bimolecular gas-phase exchange Rh(CH3)3F3 + Al(CH3)3 → Rh(CH3)4F2 + Al(CH3)2F by PBE0-D3(BJ)//ωB97X-D3(BJ) (remark: not checked against measurements; a species has a lower, rearranged form) => reaction enthalpy ΔHr (298 K) -175.1 kJ/mol
isolated Ni adatom on Co(0001) under 1.5% biaxial compressive strain by transition-state theory on RPBE (remark: not checked against measurements; only a scale, as the barrier is under 3 kT) => k_hop per path along the easiest direction (T = 250 °C) 1.4e+11 s⁻¹, k_hop per path along the easiest direction (T = 400 °C) 2.6e+11 s⁻¹
GaP (F-43m) with S replacing 1.56% of the P atoms (3.9×10²⁰ cm⁻³), periodically doped with neutral impurities, r2SCAN cell parameters from before doping, excluding SOC by r2SCAN meta-GGA (remark: not checked against measurements) => no. of mobile electrons per dopant atom 1
bare Pt(111), Cl atom (bonded to Hf) of intact adsorbed HfCl4, coverage 0.94 per nm² by r2SCAN ΔSCF on r2SCAN+rVV10 geometries (remark: not checked against measurements; a charge-transfer final state, so the main line may lie higher) => Cl 2p3/2 BE shift (after adding the work function of the surface without adsorbates, reference: Cl attached to Hf in HfCl4 vapor) -2.31 eV, Cl 2p3/2 BE shift due to final-state effects, referenced to Cl bound to Hf in HfCl4 vapor (WF of the adsorbate-free surface added to the BE) -1.89 eV
amorphous InGaZnO_x (In/Ga/Zn molar ratio 3/2/1), In atom (with a share of the trapped electrons; neighbours O at 2.22, 2.23, 2.27, 2.43 and 2.58 Å; nearest metal Ga at 2.88 Å; 1.66 Å from the defect) at an O vacancy (charge 0; the missing O was bonded to 1 In and 2 Ga; nearest metals In at 1.7 Å, Ga at 1.8 Å, Ga at 2.6 Å, Ga at 3.1 Å and In at 3.8 Å) by r2SCAN meta-GGA (remark: not checked against measurements; a learned potential made the glass; with the core hole its sign may differ) => initial-state contribution to the In 1s binding energy shift from the average over In atoms in the defect-free film 0.74 eV, In 1s BE shift (initial state only, same atom, defective minus pristine) 0.40 eV
zinc-blende CdTe (F-43m), Br on Te's site next to a vacancy of Cd, charge -1, atom: Te with 3 Cd at 2.77 to 2.79 Å, 2.5 Å from the defect by PBEsol ΔSCF on r2SCAN geometries (remark: such values missed their lab check, which had only other elements) => Te 3d binding energy shift with respect to the pristine bulk -0.66 eV
4H-SiC (P63mc), Ge on Si's site next to a vacancy of C, on the hexagonal site of Si and the quasi-cubic site of C, net spin 0 μB at charge +2 and 1 μB at charge +1 by HSE06 hybrid DFT => (+2/+1) CTL above the VBM 1.65 eV, (+2/+1) CTL below the CBM 1.49 eV
gas-phase reaction ReMe(CO)5 → ReMe(CO)4 + CO by a collision-limit estimate on r2SCAN-D4//PBE0-D3(BJ) (remark: not checked against measurements) => maximum possible log10 k∞ at 200 °C, k∞ in s⁻¹ -0.1, maximum possible log10 k∞ at 300 °C, k∞ in s⁻¹ 3.1, maximum possible log10 k∞ at 400 °C, k∞ in s⁻¹ 5.4